DFT results

PBE0-D3(BJ)//ωB97X-D3(BJ) run on gaseous Mo(SiH3O)(OH)F2 (remark: the singlet is spin-contaminated, so the true gap may be twice this) finished: E(singlet) − E(triplet) = 33.4 kJ/mol
r²SCAN on HSE06 geometries run on 3C-SiC, H at an interstitial site (Hᵢ), 3C polytype, charge 0, spin 1/2, about Cs symmetry, nucleus: C with 1 H at 1.08 Å and 3 Si at 1.87 Å, 2.74 Å from the atom with the most spin (remark: this charge is never the stable one; the cell is far too small for this state) finished: net spin within the atom's Voronoi cell = 0.015 electrons
DFT-r2SCAN run on polar orthorhombic Hf₀.₅Zr₀.₅O₂ (space group 29) with cation-site Ga at 6.25% and compensating O vacancies on 1.56% of the O sublattice, fully relaxed, single Hf₁₅Zr₁₅Ga₂O₆₃ SQS (remark: not checked against measurements) finished: tr(ε∞)/3 = 4.81
rev-vdW-DF2 run on Si-terminated (210) surface of TiSi (indexed with b < c < a) with a layer of adsorbed I atoms, slab cell with a surface area of 0.97 nm² finished: work function at a coverage of 8.2 per nm² = 5.16 eV, q_Bader per adsorbate (average, 8.2 nm⁻²) = -0.37 e
rev-vdW-DF2//r²SCAN+rVV10 run on bare Cu(111), reaction [C2H5S]* + HfCp(NMe2)3 → NMe2* + [C2H5S]Hf(C5H5)(NMe2)2 (HfCp(NMe2)3 = (cyclopentadienyl)tris(dimethylamido)hafnium) at a full inhibitor layer of ethanethiol (bound by EtSH → C2H5S* + ½ H2; 6.1 per nm²), 1.48 nm² cell (remark: not checked against measurements; a surface atom is drawn up, over an unknown barrier) finished: E(adsorbed products) − E(separated reactants) = 1.93 eV
PBE0-D3(BJ)//ωB97X-D3(BJ) run on the gas-phase dissociative electron attachment e⁻ + GaH3 → GaH2⁻ + H (remark: not checked against measurements) finished: 0 K thermochemical threshold energy = 2.16 eV
HSE06 + transition-state theory with a kT/h prefactor run on V_N near the Si₃N₄/Si(001) interface, 2.1 Å into the amorphous Si3N4 from interface 1, total charge +1, reaction: among the atoms of the N vacancy + H2, a step that breaks Si-Si and H-H and forms Si-H and Si-H (remark: one path at one site in one model; a more direct path may be much lower; not checked against measurements) finished: lg(kf/s⁻¹), ZPE-corrected, at 125 °C = -1.7, lg(kf/s⁻¹), ZPE-corrected, at 400 °C = 4.5, base-10 logarithm of the reverse rate constant (s⁻¹) including zero-point energy at 125 °C = -15.9, base-10 logarithm of the reverse rate constant (s⁻¹) including zero-point energy at 400 °C = -3.9
scalar-relativistic MP2 run on S–Cr pair (neutral atoms, isolated), lowest electronic state found, head-on collision, vs. center-of-mass energy (remark: not checked against measurements) finished: minimum interatomic separation R_min in a collision at 1000 eV = 0.4631 Å, minimum interatomic separation R_min in a collision at 3000 eV = 0.3049 Å
B2GP-PLYP-D3(BJ)//ωB97X-D3(BJ) run on gas-phase dissociative ionization e⁻ + Ga(tBu)3 → Ga(tBu)2⁺ + tBu + 2 e⁻ (remark: not checked against measurements) finished: 0 K thermochemical threshold energy = 8.08 eV
HSE06 ΔSCF run on HfSiO4 on Si(001), O atom (bonded to 2 Si at 1.64 to 1.66 Å with an angle of 141°; 4.2 Å from the defect's centre; 0.1 Å into the Si from the interface) at a Si dangling bond (backed by three Si) (charge -1; 0.3 Å into the Si from the interface) in a stack (remark: atoms' shifts narrowly missed their lab check; one small model of the interface; includes this model's interface dipole) finished: O 1s CLS vs. mean BE inside defect-free a-HfSiO₄ = -0.79 eV
LAK on r²SCAN geometries run on low-density a-InGaZnO₄ model with ρ = 5.53 g·cm⁻³, H atom (of a hydroxyl; nearest O at 0.984 and 1.82 Å; its O has Ga at 1.87 Å (which has 3 O), In at 2.18 Å (5 O)) at an O vacancy holding two H (charge +2; as one H on metal and a hydroxyl; the missing O was bonded to 3 In and 1 Ga; nearest metals Ga at 1.9 Å, In at 2.3 Å, In at 2.4 Å, In at 2.6 Å and In at 3.5 Å) (remark: such values missed their lab check, which had only other elements; a learned potential made the glass; includes a lasting rearrangement of the glass) finished: ²H quadrupolar coupling constant (C_Q) = 0.236 MHz, ηQ = 0.10
vdW-DF2 run on AlMe2Cl on the (110) face of bare IrO₂, associative (non-dissociative) adsorption at 0.83 nm⁻² (remark: the same calculation in r2SCAN+rVV10 missed its lab check; the thin slab distorts; counts from the monomer, though the vapour can be largely dimers; at best metastable, as a reacted form is lower in r2SCAN+rVV10) finished: ΔE_ads (negative means binding) = -2.80 eV
LDA on r²SCAN+rVV10 geometries run on isolated slab with 6 metal-atom layers built from bulk P21/c ZrO₂ in the (-111) orientation, bare, doped with 1 La for Zr and 1 interstitial H per 44 Å² cell, dopants in the middle layers (remark: not checked against measurements) finished: dissolution energy of hexagonal La₂O₃ together with H₂O (displaced host cations form monoclinic ZrO₂) = 0.430 eV per La, magnitude of the change in the vacuum-level step ΔE_vac due to doping = 0.54 eV
DFT-r2SCAN run on an O vacancy with added 2 F near the interface of amorphous SiO2 on amorphous InGaZnO4, 0.3 Å into the amorphous SiO2 from interface 1 (remark: one site in one model; a nearby site is lower; a lower state of another sort isn't counted; not checked against measurements) finished: Eb (positive = bound) vs. 2 isolated interstitial F atoms 3.8 Å into a-SiO₂, EF at midgap of a-InGaZnO₄ = 3.84 eV, binding energy (positive if bound) relative to 2 separate atoms of interstitial F 3.8 Å into the amorphous SiO₂, Fermi level at the CBM of amorphous InGaZnO₄ = 3.84 eV
r²SCAN+rVV10 run on β-Si₃N₄(0001) (6.0 NH₂/nm², 6.0 NH/nm²), surface N atom (bonded to 2 H and Si, and to Al of the adsorbate; donating an H bond to N; level with the adsorbate-free surface's top heavy atom) beside intact adsorbed AlMe2Cl, 0.67 nm⁻² coverage finished: N-H bond length (min) = 1.02 Å, longest N–H bond length = 1.03 Å, d(N–Si) = 1.79 Å, N–Al bond length to the adsorbate = 1.99 Å, r(H···N) as hydrogen-bond donor = 1.94 Å
DD-r²SCAN run on baddeleyite-type HfO₂, Ba on the Hf site (BaHf), total magnetic moment 0 μB for q = 0 and 1 μB for q = -1 (remark: one charge is never the lowest (negative U); such values missed their lab check) finished: vertical emission energy for radiative electron capture at charge state 0 = 0.46 eV
rev-vdW-DF2 run on 4-layer WSe₂ with AbA CaC AbA BaB stacking, stacking listed bottom to top, anions in uppercase (remark: not checked against measurements) finished: difference in mean electrostatic potential at the atomic sites (layer 2 minus layer 1, counted from the bottom) = 60.8 mV, difference in mean electrostatic potential at the atomic sites (layer 3 minus layer 2, counted from the bottom) = -51.4 mV, difference in mean electrostatic potential at the atomic sites (layer 4 minus layer 3, counted from the bottom) = -10.7 mV
CCSD(T)//ωB97X-D3(BJ) run on gas-phase dissociative electron attachment e⁻ + SiMe3(SMe) → SiMe2(SMe) + CH3⁻ (remark: not checked against measurements) finished: 0 K thermochemical threshold energy = 3.80 eV
rev-vdW-DF2 run on Mg5/H-Si(111), with one H on every top Si atom, most stable structure located, not reacted with the substrate (remark: the same calculation in r2SCAN+rVV10 missed its lab check; a larger cell may hold a lower, longer shape; rests on an intact structure that is metastable against reacting with the surface) finished: binding energy per atom relative to isolated adatoms (positive = bound) = 0.25 eV, dissociation energy for loss of one atom as an isolated adatom = 0.33 eV, per-atom energy with the bulk metal as zero = 0.98 eV, mean adsorption energy per atom relative to free atoms (positive = exothermic) = 0.39 eV, dissociation energy into adsorbed 3-atom and 2-atom clusters = 0.63 eV
LDA on r²SCAN+rVV10 geometries run on a free-standing (010) film of 10 cation layers cut from β (C2/m) Ga2O3, indexed on a 12.2 × 3.0 × 5.8 Å cell, with 10 H2O taken up on each face per 69 Å² cell (remark: not checked against measurements; some molecules are loosely bound and turn easily; sensitive to the arrangement of H) finished: absolute vacuum-level difference between the two surfaces = 0.00 eV
ωB97M-V//ωB97X-D3(BJ) run on dissociation of MoO₃⁻ into MoO₂ and O⁻ in the gas phase (remark: not checked against measurements; unsure, as CCSD(T) disagrees) finished: 0 K dissociation energy = 7.48 eV
detailed balance with unit sticking on rev-vdW-DF2 run on MoCl₄* on Si-terminated Mo₃Si(110) (remark: this method missed its lab check on binding energies) finished: log10 k_des (s⁻¹) at 200 °C = -15.5, log10 k_des (s⁻¹) at 300 °C = -9.6, log10 k_des (s⁻¹) at 400 °C = -5.4
HSE06 on r²SCAN geometries run on amorphous phase of In-Ga-Zn-O with 3:1:2 cation stoichiometry, O atom (bonded to 2 In and 1 Ga at 1.82 to 2.13 Å), melt-quench model no. 3, without defects (remark: such values missed their lab check; a learned potential made the glass) finished: ¹⁷O quadrupolar coupling constant C_Q = 4.97 MHz
rev-vdW-DF2 run on SiHF* on Si-terminated Mo₅Si₃(110) (remark: this method missed its lab check) finished: formation energy taking HF(g), SiH₄(g) and H₂(g) as reference states = -2.00 eV
PBE0-D3(BJ)//ωB97X-D3(BJ) run on gaseous Mo(PMe3)2⁻, sextet, anion of: bis(trimethylphosphine)molybdenum (remark: a ground state's spin is unsure; more diffuse functions might bind the anion more; the ion is at best metastable) finished: electronic energy of the S = 3/2 state relative to the S = 5/2 state = 0.15 eV
r²SCAN-D4//ωB97X-D3(BJ) run on formation of the NiCl⁺/NH₂⁻ ion pair in electron collisions with free NiCl(NH₂) molecules (remark: not checked against measurements) finished: 0 K thermochemical threshold energy = 11.72 eV
rev-vdW-DF2 run on O_Si in CoSi₂(110) (Co/Si-terminated, site depth 3.8 Å), O shifts off the site during geometry optimization (remark: this method missed its lab check on pure metals) finished: reaction energy for substituting O for Si, consuming H₂O(g) and releasing H₂(g) and Si(s) = 2.76 eV
r²SCAN+rVV10 run on TiCl4 adsorbed on bare Al(111), coverage 0.91 per nm², intact finished: E_def(surface) = 0.27 eV, E_def(adsorbate) = 3.26 eV, E_int between the deformed adsorbate and surface = -4.66 eV, adsorption energy contribution from nonlocal vdW correlation = -0.45 eV, change in zero-point energy upon adsorption = 0.00 eV, harmonic wavenumber of the highest-frequency adsorbate mode = 375 cm-1
r²SCAN+rVV10 run on Si-doped rocksalt GaN with Si on 6.25% of cation sites and charge-compensating cation vacancies on 2.08%, fully relaxed, single Ga₄₄Si₃N₄₈ SQS finished: effective coordination number of Ga = 5.9, d_mean(Ga), bond length = 2.096 Å, effective coordination number of Si = 5.9, d_mean(Si), bond length = 1.942 Å, effective coordination number of N = 5.7, d_mean(N), bond length = 2.082 Å
r²SCAN-D4//rev-vdW-DF2 run on HgI₂ as a crystalline solid, molecular crystal, space group Cmc21, 2 formula units per primitive cell (remark: the same calculation in rev-vdW-DF2 missed its lab check on differences between like compounds) finished: static sublimation energy without vibrational contributions = 76.9 kJ/mol, enthalpy of sublimation at 298 K = 73.2 kJ/mol, static sublimation energy (D4 dispersion term only) = 31.5 kJ/mol
DFT-r2SCAN run on amorphous In2O3, O atom (bonded to 4 In at 2.11 to 2.28 Å), defect-free, quenched sample 3 (remark: such values missed their lab check; a learned potential made the glass) finished: ¹⁷O quadrupolar coupling constant C_Q = 1.89 MHz, ηQ = 0.89
DFT-r2SCAN run on amorphous In-Ga-Zn oxide (In:Ga:Zn = 2:1:1), O atom (bonded to 2 In and 1 Zn; 3.15 Å from the defect) at an O vacancy (charge 0; the missing O was bonded to 3 In and 1 Zn; nearest metals Zn at 1.7 Å, In at 1.8 Å, In at 2.2 Å, In at 2.6 Å and Zn at 3.5 Å) (remark: not checked against measurements; a learned potential made the glass; with the core hole its sign may differ) finished: ΔEB(O 1s, initial state) with respect to the pristine-film O average = -0.02 eV, initial-state ΔBE(O 1s) vs. the same atom without the defect = 0.19 eV